We ran r2SCAN+D4 on Sr$_{2}$As$_{2}$O$_{2}$Te$_{3}$ [C2/m] and found that its electron band mass is 0.32 m_0. We ran SCAN on CaAsS$_{3}$ [R$\bar{3}$] and found that its electron band mass is 0.79 m_0. When BeInAlTeSe$_{3}$ [P1] is calculated with mTASK (remark: doubtful), the electron band mass is 0.28 m_0. We ran r2SCAN on YInW$_{2}$O$_{8}$ [P$\bar{3}$m1] (remark: doubtful) and found that its electron band mass is 1.27 m_0. When silver tetraiodozincate [P$\bar{4}$2m] is calculated with r2SCAN, the electron band mass is 0.26 m_0. We ran PBEsol on ordered Cs$_{1.5}$Rb$_{0.5}$S [P$\bar{4}$m2] and found that its electron band mass is 0.34 m_0. When CaCdSn$_{2}$P$_{4}$ [I$\bar{4}$] is calculated with r2SCAN+D3(BJ)-ATM, the electron band mass is 0.14 m_0. We ran PBEsol on PbCd$_{2}$Te$_{3}$ [Imm2] and found that its electron band mass is 0.25 m_0. We ran PBEsol on LaAuO$_{3}$ [P2$_{1}$/m] (remark: doubtful) and found that its electron band mass is 1.90 m_0. We ran HISS+SOC on LaYCN$_{2}$O$_{2}$ [P3m1] and found that its electron band mass is 0.87 m_0. We ran LDA on ordered K$_{0.2}$Na$_{0.8}$F [R$\bar{3}$m] and found that its electron band mass is 0.54 m_0. We ran HSEsol on In$_{2}$Al$_{4}$Sb$_{3}$As$_{3}$ [P3m1] and found that its electron band mass is 0.12 m_0. We ran SG4 on Ca$_{2}$MgO$_{3}$ [P$\bar{3}$m1] and found that its electron band mass is 0.66 m_0. When HgGeCl6 [R-3] is calculated with PBEsol, the electron band mass is 0.38 m_0. When PbCd$_{4}$Se$_{5}$ [Imm2] is calculated with r2SCAN, the electron band mass is 0.65 m_0. When Sn3H12GaN [R3m] is calculated with r2SCAN+D3(BJ), the electron band mass is 0.52 m_0.